Task: estimate the r2SCAN+rVV10 result for CoHF3 (P2_1/c).
Answer: maximum magnetic moment on an individual atom 2.60 μB, magnetization 0.00 T and min(E_non-FM) − EFM -8 meV per magnetic atom